Computed values

Calculations on CoNbHfSi2 (010) (#12) (5.7 Å thick film) with HSE06 yield a computed band gap Eg of 0.00 eV.

Calculations on a sheet of SnGeS2Se2 (#11) (thickness of 4 layers) with r2SCAN+rVV10 yield an E_vac − E_CBM of 5.48 eV.